First-principles data

At the HSE06 level, a zinc dopant on a niobium site (ZnNb) (6-fold site) in Nb<sub>3</sub>Si<sub>2</sub> (P4/mbm) (1 in every 18 substituted) shows a substitution energy of 2.69 eV.

According to PBEsol, a selenium dopant on a tellurium site (SeTe) in Y<sub>10</sub>In<sub>3</sub>Te<sub>3</sub> (P-62m) (1 in every 6 substituted) has a substitution energy of -0.30 eV.